Computed values

gas-phase reaction RhCl(PF3)2 + H2 → RhH(PF3)2 + HCl / transition-state theory on CCSD(T)//ωB97M-V (remark: not checked against measurements; the saddle lies below the separated products; oxidative addition wasn't searched) / lg(k′/s⁻¹) at 200 °C and 100 Pa coreactant partial pressure, pseudo-first-order -1.0 / lg(k′/s⁻¹) at 300 °C and 100 Pa coreactant partial pressure, pseudo-first-order 0.7 / lg(k′/s⁻¹) at 400 °C and 100 Pa coreactant partial pressure, pseudo-first-order 1.9